- amorphous SiO2 with 4.1 OH per 100 Å² of surface, reaction O-H* + Mo(C6H6)2 → O-Mo(C6H6)(C6H6·H)* at a full inhibitor layer of bis(dimethylamino)dimethylsilane (bound by SiMe2(NMe2)2 + H* → SiC4H12N* + C2H7N; 2.1 per nm²), less one molecule per cell,, in-plane cell area 1.45 nm²: r2SCAN+rVV10 (remark: not checked against measurements; a spectator ligand has slipped on or left its metal; one patch of a glass that a learned potential made; the reference layer relaxed to a lower form; the slab has a lower form) ΔE‡ (from the adsorbed state) 2.03 eV